DFT results

1. dipolar dissociation (DD) channel e⁻ + BH2(CF3) → [CF3]⁻ + [BH2]⁺ + e⁻ (gas phase): CCSD(T)//ωB97X-D3(BJ) (remark: not checked against measurements) thermochemical threshold energy at 0 K 10.86 eV